Computed values

ScFe6Sn6 (P6/mmm) | DFT (r2SCAN) | magnetization M: 0.00 Bohr magnetons per atom
CsAgBr2 (Cmcm) | optB86b-vdW | ρ_calc: 5.01 g/cm3 | energy relative to competing phases: -7 meV/atom
cubic sodium selenoantimonate (I-43m) | hybrid DFT (HSE06) | bulk modulus K at the HSE06 level: 20 GPa | HSE06 shear modulus G: 4 GPa | HSE06 Young's modulus: 13 GPa
CsLuCdS3 (R3m) | DFT (r2SCAN) | formation energy from the elements: -1.64 eV/atom
Li2CoSiO4 (Pmn21) | DFT-PBE | ρ_calc: 3.29 g/cm3 | energy relative to competing phases: 57 meV/atom | energy of cohesion: 5.23 eV/atom
CoAlB (P4/nmm) | DFT (r2SCAN) | ρ_calc: 5.28 g/cm3 | energy relative to competing phases: 157 meV/atom | energy of cohesion: 5.04 eV/atom | N(E_F): 0.34 per eV per atom
Ba2BiScO6 (Fm-3m) | DD-r2SCANH with spin-orbit coupling | excess of the smallest direct bandgap over the fundamental bandgap at the DD-r2SCANH level: 0.06 eV
Ca5Mg4In (P4/mmm) | DFT (r2SCAN) | ρ_calc: 2.24 g/cm3 | energy relative to competing phases: 47 meV/atom | energy of cohesion: 2.15 eV/atom | N(E_F): 0.72 per eV per atom
chromium oxyhydroxide (Pmn21) | DFT (r2SCAN) | ρ_calc: 4.53 g/cm3 | energy relative to competing phases: -19 meV/atom | energy of cohesion: 4.81 eV/atom; vs observed: CrO(OH) (bracewellite, Pnma): density 4.47 g/cm³ (single crystal)
Sc3Co4Ge4 (Immm) | DFT (r2SCAN) | ρ_calc: 6.58 g/cm3 | energy relative to competing phases: 1 meV/atom | energy of cohesion: 4.81 eV/atom | N(E_F): 0.34 per eV per atom
CsCaBi (P63/mmc) | r2SCAN+rVV10 | computed E_gap: 0.48 eV
Cs2CdBr2Cl2 (P21/m) | r2SCAN+rVV10 | cell volume per atom: 37.0 A^3/atom